Computed values

Compound; Functional; Remark; Fragmentation energy at 0 K [eV]
gas-phase dissociation SiMeF2⁺ → SiF2 + CH3⁺; ωB97M-V//ωB97X-D3(BJ); not checked against measurements; 3.84
gas-phase dissociation SeMe(CF3)⁻ (in loosely held pieces) → SeMe⁻ + CF3; ωB97M-V//ωB97X-D3(BJ); not checked against measurements; 1.33